With DFT-PBEsol, we obtain for Pb3Nb2O8 (C2) an atomic volume of 15.7 Å³ per atom.

Calculations on BiNbBaNaO6 (#216) (at a pressure of 16 GPa) with CHGNet 0.3.0 (machine-learned potential) yield an atomic volume of 13.8 Å³ per atom.